DFT results

rock-salt indium(II) selenide
functional: LDA
DOS near EF (about ±0.2 eV): 0.512 states/eV per atom
mean Fermi speed: 8.298 10⁵ m/s

dhcp palladium(0001), film 6.8 angstroms in thickness
functional: LDA+SOC
DOS near EF (about ±0.2 eV): 2.289 states/eV per atom

CoFe(010) (Cmmm), film 4.0 angstroms in thickness
functional: PW91
DOS near EF (about ±0.2 eV): 0.929 states/eV per atom
spin polarization ratio near the Fermi energy: -62.32 %
largest on-site spin moment: 2.720 μB

Ti2Pd3(001) (Cmcm), film 9.1 angstroms in thickness
functional: PBE
DOS near EF (about ±0.2 eV): 0.908 states/eV per atom

CuNi (P4/mmm)
functional: PBE
DOS near EF (about ±0.2 eV): 0.924 states/eV per atom
spin polarization ratio near the Fermi energy: -58.64 %
largest on-site spin moment: 0.553 μB

Be3Cu(001) (C2/m), film 19.3 angstroms in thickness
functional: LDA
DOS near EF (about ±0.2 eV): 0.153 states/eV per atom

FeB-type hafnium monosilicide
functional: PBE+SOC
DOS near EF (about ±0.2 eV): 0.216 states/eV per atom

Pt3Al(111) (Pm-3m), film 6.7 angstroms in thickness
functional: PBEsol
DOS near EF (about ±0.2 eV): 0.943 states/eV per atom

fluorite-type lutetium dihydride(110) (Fm-3m), film 3.5 angstroms in thickness
functional: PBE
DOS near EF (about ±0.2 eV): 0.276 states/eV per atom

B11 TiAg(100), film 8.6 angstroms in thickness
functional: r2SCAN
DOS near EF (about ±0.2 eV): 0.750 states/eV per atom

rock-salt NbC (Fm-3m), (110) surface, 11.0 Å film
functional: r2SCAN
DOS near EF (about ±0.2 eV): 0.369 states/eV per atom

NiSi, (001) film, about 11 Å thick
functional: PBEsol
DOS near EF (about ±0.2 eV): 0.376 states/eV per atom